{"compound": "RbTlSc2Te4", "space_group": "P-6m2", "method": "SevenNet-0 (machine-learned potential)", "incompressibility [GPa]": 27}
{"compound": "trirutile Ta2VO6", "method": "DFT (PBEsol)", "remark": "not the ground state", "net spin moment [Bohr magnetons per atom]": 0.33}